Simulation summary

compound & functional & remark & segregation energy relative to the most stable site in bulk Rh (negative = favourable) [eV] \\
\hline
In migration along the Σ5 (210)[001] symmetric tilt grain boundary in fcc Rh & DFT (r2SCAN) & this method missed its lab check & -0.76 \\